DFT results

Crystal, Case, Method, Remark, ¹⁷O NMR quadrupolar coupling parameter C_Q [MHz], Electric field gradient asymmetry parameter
amorphous InGaZnO4 of low density (4.75 g/cm³), "O atom (of a hydroxyl; neighbours Zn at 1.99 Å (which has 4 O), In at 2.12 Å (4 O), In at 2.54 Å (5 O); H at 0.968 Å; 0.97 Å from the defect) at an O vacancy holding two H (charge +2; as one H on metal and a hydroxyl; the missing O was bonded to 1 In and 3 Zn; nearest metals Zn at 1.9 Å, In at 1.9 Å, Zn at 2.0 Å, Zn at 3.1 Å and Zn at 3.2 Å)", HSE06 on r2SCAN geometries, such values missed their lab check; a learned potential made the glass, -6.51, 0.65